Simulation summary

With HSE06, we obtain for a neutral Mo-on-Ti antisite (next to 3 Ge, 1 Mo and 2 Si) in Ti5Mo5Ge3Si3 in Cm (32-atom cell, from the pure elements) (remark: doubtful: it includes the strain energy of another functional's geometry) a formation energy of 1.5 eV. Calculations on the neutral V_N defect in Ti3SiCN in P-3m1, no. 164 (48-atom cell, from the pure elements) with PET-OMat-S (machine-learned potential) yield a formation energy of 3.4 eV. Calculations on the neutral Al_Ga defect in GaAl3N3P in Amm2, no. 38 (64-atom cell, from the pure elements) with r2SCAN+D3(BJ) (remark: doubtful: it includes the strain energy of another functional's geometry) yield a formation energy of -1.2 eV. With PET-OMAD-S (machine-learned potential), we obtain for the neutral V_La defect in LaAuSi in P63mc, no. 186 (24-atom cell, from the pure elements) a formation energy of 3.8 eV. Calculations on the neutral V_Y defect (next to 6 Al, 12 Ni and 2 Y) in YNi3AlB in P6/mmm, no. 191 (36-atom cell, from the pure elements) with PBEsol yield a formation energy of 1.6 eV. With HSE06, we obtain for the neutral Ag_Ti defect in K2Ag2TiS4 in C222, no. 21 (36-atom cell, from the pure elements) (remark: doubtful: it includes the strain energy of another functional's geometry) a formation energy of 7.6 eV. With TM, we obtain for the neutral V_Se defect in Cs2Mn3Se4 in Ibam, no. 72 (36-atom cell, from the pure elements) (remark: not the ground state; doubtful: it includes the strain energy of another functional's geometry) a formation energy of 3.7 eV. With rev-vdW-DF2, we obtain for a neutral Pt-on-Rh antisite in RhPt in I41/amd (32-atom cell, Pt-rich) (remark: doubtful: it includes the strain energy of another functional's geometry) a formation energy of 0.0 eV. Calculations on the neutral Cu_Pd defect in PdAu6Cu in P4/mmm, no. 123 (32-atom cell, from the pure elements) with r2SCAN yield a formation energy of 0.4 eV. With PBEsol, we obtain for the neutral V_Br defect (14-fold site) in BaHBr2 in P2/m, no. 10 (32-atom cell, from the pure elements) a formation energy of 4.1 eV. Calculations on the neutral Al_Co defect (site 3 of 3) in FeCo5Al6 in Cmmm, no. 65 (36-atom cell, from the pure elements) with r2SCAN yield a formation energy of 1.6 eV. Calculations on the neutral V_Pb defect in Zr2PbC in P63/mmc, no. 194 (32-atom cell, from the pure elements) with r2SCAN (remark: doubtful) yield a formation energy of 2.0 eV.